DFT results

crystal, space group, method, theoretical smallest direct gap [eV]
ScAlN2, P3m1, GW (G0W0@PBE), 4.477